DFT results

formula & symmetry & system & theory & remark & result & lab value \\
\hline
m-hafnium oxide & - & v$_{\mathrm{Hf}}$-H$_{\mathrm{i}}$ associate & HSE06 & the host may rearrange around v_Hf–H_i(+1); v_Hf(+1) can rearrange into a lower defect; the host may rearrange around v_Hf(+1); a lower state of v_Hf(+1) may be missing & binding energy of the complex (Fermi level at the host's own trapped hole's level, isolated defects minus complex) 0.20 eV & - \\
tetragonal ordered Cd$_{0.5}$Zn$_{0.5}$Se(112) & No. 115 & Se-terminated, with CdZn beneath & r2SCAN+rVV10 & - & specific surface energy 0.49 J/m^2 & - \\
tetragonal AgMg$_{2}$InTe$_{4}$ & No. 121 & - & r2SCAN+rVV10 with HSE06 band edges & - & p-type pinning level above the valence band edge 0.65 eV; E$_{C}$ − E$_{F}$ at the n-type dopability limit 0.52 eV & - \\
orthorhombic perovskite lead zirconate & No. 55 & v$_{\mathrm{Pb}}$ migration, ion charge: 2, path: the easiest that leads in all three directions & r2SCAN on a learned potential's paths & - & E$_{m}$ (3D) 3.02 eV & - \\
orthorhombic potassium chromate & No. 62 & neutral v$_{\mathrm{O}}$ defect, 4c site (0.2, 0.25, 0.43), under O-rich conditions & r2SCAN & - & defect formation energy 3.85 eV & - \\
monoclinic W$_{17}$O$_{47}$(100) & No. 10 & O-terminated, with O, W and O beneath & r2SCAN & - & perpendicular relaxation of the outermost oxygen atoms away from the slab's central plane 0.06 Å & - \\
wurtzite aluminum nitride & No. 186 & Fe$_{\mathrm{Al}}$ defect & HSE06 & - & transition level ε(+1/0) measured from the VBM 0.40 eV; transition level ε(+1/0) measured down from the CBM 5.20 eV; transition level ε(0/-1) measured from the VBM 3.30 eV; transition level ε(0/-1) measured down from the CBM 2.30 eV & AlN (P63mc): defect level above the valence band 3 eV (polycrystal, for Fe, acceptor, (-/0) transition, Al site, PL excitation spectroscopy), defect level above the valence band 3 eV (polycrystal, for Fe, acceptor, (-/0) transition, photoluminescence excitation spectroscopy) \\
rock-salt lanthanum phosphide & No. 225 & v$_{\mathrm{P}}$ defect & r2SCAN+rVV10 with HSE06 band edges & further charges may be stable; Its formation energy is below zero at every Fermi level, so either the crystal takes up this defect in bulk, or a competing phase that would limit it isn't listed & transition level ε(+3/+2) measured from the VBM 0.10 eV; transition level ε(+3/+2) measured down from the CBM 0.02 eV & - \\
Sr3RhTi2O9 & P-3m1 & (01-11) surface, ending in RhTi2O6 over Sr3O3 and, on the other side, ending in Sr3O3 over RhTi2O6 & r2SCAN & - & mean surface excess energy per unit area 1.27 J/m^2; isotropic part of the mean tensile surface stress 2.1 N/m & - \\
C14 YMg$_{2}$(10$\bar{1}$0) & No. 194 & Y$_{2}$Mg-terminated, with 2 Mg beneath & r2SCAN & - & perpendicular relaxation of the outermost yttrium atoms away from the slab's central plane -0.21 Å; perpendicular relaxation of the outermost magnesium atoms away from the slab's central plane 0.10 Å & - \\
chalcopyrite CuAlS2 & I-42d & interstitial Cu & HSE06 & - & transition level ε(+1/-1) measured from the VBM 2.57 eV; transition level ε(+1/-1) measured down from the CBM 0.59 eV & - \\
Ba(OH)I & Pnma & interstitial H, in the growth that favours it most & r2SCAN+rVV10 with HSE06 band edges & - & E$_{form}$ (E$_{F}$ at midgap) 1.26 eV & - \\
Ba3(BO3)P & P63/mmc & O on P's site, in the growth that favours it most & r2SCAN with HSE06 band edges & - & E$_{form}$ (E$_{F}$ at midgap) 1.41 eV & - \\
Al2BiSb & I-42d & interstitial Bi & r2SCAN+rVV10 with HSE06 band edges & further charges may be stable & transition level ε(0/-1) measured from the VBM 0.73 eV; transition level ε(0/-1) measured down from the CBM 0.53 eV & - \\
hcp cadmium(10$\bar{1}$1) & - & Cd-terminated, with Cd beneath & r2SCAN & - & specific surface energy 0.55 J/m^2 & Cd (phase not stated): mean surface energy 0.67 J/m² (573 K) \\
AsP & P2/m & - & r2SCAN+rVV10 & - & out-of-plane distance between a layer's outermost nuclei 2.35 Å; repeat distance per layer in the bulk 5.58 Å; closest atomic contact between neighboring layers 3.25 Å & - \\